{"compound": "Ta2NbAsN2", "space_group": "Amm2, orthorhombic", "method": "PBEsol", "ΔE_f [eV/atom]": -0.89}
{"compound": "TiRu3", "space_group": "Pm-3m, cubic", "method": "TM", "ΔE_f [eV/atom]": -0.18}
{"compound": "Cs2AuCl", "space_group": "Fm-3m", "method": "rSCAN", "ΔE_f [eV/atom]": -1.24}
{"compound": "HfIrRhIn", "space_group": "I-4m2, tetragonal", "method": "rSCAN", "ΔE_f [eV/atom]": -0.83}
{"compound": "Ga4PAsSb2", "space_group": "Pmm2, orthorhombic", "method": "r2SCAN", "ΔE_f [eV/atom]": -0.31}
{"compound": "Ge3Se4O2", "space_group": "P1, triclinic", "method": "LDA", "remark": "doubtful: it includes the strain energy of another functional's geometry", "ΔE_f [eV/atom]": -0.62}
{"compound": "GaAl4As5", "space_group": "R3m, rhombohedral", "method": "PBEsol", "ΔE_f [eV/atom]": -0.41}
{"compound": "RuPd5GeSi2", "space_group": "Amm2, orthorhombic", "method": "AM05", "remark": "doubtful: it includes the strain energy of another functional's geometry", "ΔE_f [eV/atom]": -0.58}
{"compound": "AlIn3P3As", "space_group": "Pm, monoclinic", "method": "PET-OMAD-S (machine-learned potential)", "ΔE_f [eV/atom]": -0.27}
{"compound": "HfWCu4", "space_group": "F-43m, cubic", "method": "PET-OMat-S (machine-learned potential)", "ΔE_f [eV/atom]": 0.13}
{"compound": "BaAgBi", "space_group": "P6_3/mmc, hexagonal", "method": "HSE06", "ΔE_f [eV/atom]": -0.80}
{"compound": "Sc2InYN4", "space_group": "R-3m, rhombohedral", "method": "MS1", "ΔE_f [eV/atom]": -1.34}
{"compound": "Cu2GaAlO4", "space_group": "I-4, tetragonal", "method": "HSE06", "ΔE_f [eV/atom]": -1.66}
{"compound": "CdHg3ZnSe5", "space_group": "R3m, rhombohedral", "method": "AM05", "ΔE_f [eV/atom]": -0.37}
{"compound": "Hg2Cd3S3Te2", "space_group": "R3m", "method": "PBEsol", "ΔE_f [eV/atom]": -0.36}
{"compound": "SnGe5Si2", "space_group": "R3m, rhombohedral", "method": "WC", "ΔE_f [eV/atom]": 0.05}
{"compound": "HfSn3S4Se4", "space_group": "P3m1, trigonal", "method": "SCAN+rVV10", "ΔE_f [eV/atom]": -0.69}
{"compound": "Ge2SiC", "space_group": "P3m1, trigonal", "method": "vdW-DF-cx", "remark": "doubtful: it includes the strain energy of another functional's geometry", "ΔE_f [eV/atom]": 0.43}
{"compound": "Te4O9", "space_group": "R-3, rhombohedral", "method": "r2SCAN", "remark": "doubtful: it includes the strain energy of another functional's geometry", "ΔE_f [eV/atom]": -1.10}
{"compound": "LaAu4", "space_group": "I4/mmm, tetragonal", "method": "HSE06", "ΔE_f [eV/atom]": -0.58}
{"compound": "HfGa2Al", "space_group": "I4/mmm", "method": "HSE06", "ΔE_f [eV/atom]": -0.40}
{"compound": "RbAlPH", "space_group": "P63mc", "method": "AM05", "ΔE_f [eV/atom]": -0.48}
{"compound": "Mg2Hg2S2SeTe", "space_group": "Cm, monoclinic", "method": "SG4", "ΔE_f [eV/atom]": -0.59}
{"compound": "Sc2HfAlC", "space_group": "P4/mmm, tetragonal", "method": "r2SCAN", "ΔE_f [eV/atom]": -0.70}